Computed values

compound  space group  system  functional  remark  result
Ni16O32PoSi7  R3m, No. 160  -  r2SCAN+U  -  K0 201 GPa
In2O3 (indium(III) oxide)  Pnma, No. 62  (110) facet  r2SCAN  -  surface energy γ 0.8 J/m2
W3Mo3Al2  R32  (21-31) surface  r2SCAN  -  surface energy γ 3.1 J/m2
Co8Ni8Sc6Si7  Fm-3m, No. 225  -  r2SCAN  -  V/N 13 Å3/atom
Al2BiSb  I-42d, No. 122  -  r2SCAN  -  V/N 31 Å3/atom
AuBaC6  R-3m, No. 166  -  r2SCAN+rVV10  -  V/N 14 Å3/atom
RbClO4 (rubidium perchlorate)  P2_1/m, No. 11  -  HSE06  -  calculated bandgap energy 7.9 eV
Si7C7H9  C2/m, No. 12  -  r2SCAN  -  calculated bandgap energy 3.4 eV
Cd2Al6Te11  C2  -  HSE06  -  calculated smallest valence-to-conduction band separation at the same k-point 2.46 eV; calculated band-gap energy (incl. SOC) 2.17 eV
Cd2H6Ru  R-3, No. 148  -  r2SCANh  -  magnetic moment 0.0 μ_B/atom
LaCeAl2O6  R32  -  r2SCAN+U  the magnetic order is undecided  magnetic moment 0.1 μ_B/atom
pyrochlore calcium pyroantimonate  -  -  r2SCAN+U  -  ΔEf -2.4 eV/atom